Computed values

DFT-r2SCAN predicts that an In atom (bonded to 5 O; to 6 O without the defect; 2.99 Å from the defect) at an O vacancy (charge +2; the missing O was bonded to 1 In, 1 Ga and 2 Zn; nearest metals Zn at 1.8 Å, Zn at 1.8 Å, Ga at 2.7 Å, In at 3.0 Å and Zn at 3.0 Å) in amorphous InGaZnO4 generated with a cooling rate of 3 K/ps (remark: not checked against measurements; a learned potential made the glass; includes a lasting rearrangement of the glass; without the cell's charged background, about 0.2 eV higher per unit of positive charge; with the core hole its sign may differ) has an initial-state In 1s binding-energy shift (relative to its element's mean in the defect-free film) of 0.45 eV and an initial-state In 1s binding-energy shift (relative to the same atom without the defect) of 0.48 eV.